Calculated properties

V_O + 2 H near the a-HfO<sub>2</sub>/a-InGa<sub>3</sub>Zn<sub>2</sub>O<sub>8</sub> interface, z = 2.5 Å into amorphous InGa<sub>3</sub>Zn<sub>2</sub>O<sub>8</sub>, with z = 0 at interface 1
functional: TASK
remark: one site in one model; a metastable level in HSE06; the glass itself may hold the carrier; the same calculation in HSE06 missed its lab check
E<sub>t</sub> − E<sub>v</sub> (+1/0), a-InGa<sub>3</sub>Zn<sub>2</sub>O<sub>8</sub>: 2.20 eV

H interstitial near the amorphous Al<sub>2</sub>O<sub>3</sub>/amorphous InGa<sub>3</sub>Zn<sub>2</sub>O<sub>8</sub> interface, host a-InGa<sub>3</sub>Zn<sub>2</sub>O<sub>8</sub>, depth from interface 2: 1.4 Å, bonded neighbors: 1 O at q = +1, 2 Ga at q = -1
functional: TASK
remark: one site in one model; one charge is only metastable; the same calculation in HSE06 missed its lab check
E<sub>t</sub> − E<sub>v</sub> (+1/0), a-InGa<sub>3</sub>Zn<sub>2</sub>O<sub>8</sub>: 4.68 eV